At the PET-MAD-S 1.6 (machine-learned potential) level, Hg1 Se6 Sn5 (C2/m) shows a volume of 26.6 Å³ per atom. According to r2SCAN+SOC, C substituting for N (next to 4 In) in In4AlN3P2 (R3m) (16.7% C) has a density of states within about 0.4 eV of the Fermi level of 0.134 states/eV per atom. According to hybrid DFT (HSE06), Pt2 S8 Sn1 Ti1 (P3m1) has a computed widest gap near the Fermi level of 0.701 eV and a computed gap between filled and empty levels of 0.701 eV. According to DFT (r2SCAN), a neutral vacant indium site (site 2 of 2) in In3 Pd12 Sb1 (P4/mmm) (32-atom cell, μi = μi(pure element)) has a defect formation energy of 3.48 eV. At the DFT-PBEsol level, Hg1 Mg4 Se1 Te4 (Imm2) shows a bulk modulus of 39 GPa. According to hybrid DFT (HSE06), La2 Ni3 Si4 Zn1 (C222) has a density of states within about 0.4 eV of the Fermi level of 0.317 states/eV per atom. According to DFT (LDA), the (10-10) surface plane of N2 Ti1 Zr1 (P-3m1) (3.6 Å slab) has a work function of 3.61 eV. According to N12, the (110) surface of ZrNi5Al4 (P4/mmm) (6.1 Å film) has a work function of 4.11 eV.